Formula & Space group & Case & Functional & Net spin moment of the cell [μB] & Largest spin moment on one atom [μB] & Largest orbital moment on one atom, in size [μB] \\
\hline
CaGa4O7 & C2/c & C substituting for O (site 1 of 4), 1 in 14 & PBEsol+SOC & 2 & 0.772 & 0.002 \\